{"compound": "WMoN2", "space_group": "P3m1", "method": "SCAN", "remark": "doubtful: it includes the strain energy of another functional's geometry", "total energy with respect to the P-6m2 configuration with 12% unlike-atom pairs [meV per atom]": -1.506}